Simulation summary

Crystal & Functional & Relative energy (starting structure = 0) [eV] \\
\hline
Si: the Si(001) surface with 1 N and 1 H added, and 3 Si removed, structure d03ab0 & r2SCAN & -1.62 \\